{"compound": "WLi₃O₄", "space_group": "P2/c, #13", "method": "HSE06", "calculated band gap [eV]": 1.10}
{"compound": "VNb₇", "space_group": "I4/mmm, #139", "method": "r2SCAN", "magnetization M [μB/atom]": 0.00}